First-principles data

Calculations on a slab model of the tetragonal ZrO2 (112) surface (P42/nmc, free-standing, 8 cation layers) (3.6 × 3.6 × 5.2 Å cell setting, each surface with 1 × (2 N in place of 3 O) per 37 Å² cell) with r²SCAN+rVV10 (remark: not checked against measurements; it may have no barrier to the lower form; only metastable) yield a bulk-referenced out-of-plane strain between cation planes 1 and 2 (labeled from the higher-vacuum-level side) of -21.5 %, a bulk-referenced out-of-plane strain between cation planes 2 and 3 (labeled from the higher-vacuum-level side) of 8.2 %, a bulk-referenced out-of-plane strain between cation planes 3 and 4 (labeled from the higher-vacuum-level side) of -1.2 %, a bulk-referenced out-of-plane strain between cation planes 4 and 5 (labeled from the higher-vacuum-level side) of 1.1 %, a bulk-referenced out-of-plane strain between cation planes 5 and 6 (labeled from the higher-vacuum-level side) of 0.6 % and a bulk-referenced out-of-plane strain between cation planes 6 and 7 (labeled from the higher-vacuum-level side) of 5.1 %.

With r²SCAN+rVV10, we obtain for a free-standing (211) film of 2 cation layers cut from antipolar orthorhombic (Pbca) HfO2 (indexed on a 10.0 × 5.2 × 5.0 Å cell, bare) (remark: this method missed its lab check) a percent change in the distance between cation planes 1 and 2 with respect to the bulk (counting inward from each surface and averaging the two) of 0.5 %.

With r²SCAN+rVV10, we obtain for an isolated slab with 2 metal-atom layers built from bulk ferroelectric Pca21 Hf0.5Zr0.5O2 in the (111) orientation (spontaneous polarization along c, Hf/Zr/Hf/Zr plane sequence, 4 H2O/45 Å² adsorbed on each face, 1 H⁺/45 Å² shifted from the + face to the − face) (remark: not checked against measurements) a (d_1,2 − d_bulk)/d_bulk for cation planes numbered from the +P face of -0.2 %.